RaMg2H6 (P4/mmm, No. 123); r2SCAN shifted to the HSE06 gap; RI at 589 nm (polarization ⊥ c) 1.93; c-axis refractive index at 589 nm 1.89
Rh2SnBi (Pmc2_1, No. 26); DFT-r2SCAN; bulk modulus K 128 GPa
TiAu4In (Pmmm, No. 47); DFT-r2SCAN; Ti spin moment magnitude (with SOC) 0.61 μB; total m_s (with SOC) 0.76 μB per formula unit
Am6ZrO12 (R-3, No. 148); DFT-r2SCAN; average net Bader charge per Am atom 2.17 e; average net Bader charge per Zr atom 2.66 e; average net Bader charge per O atom -1.31 e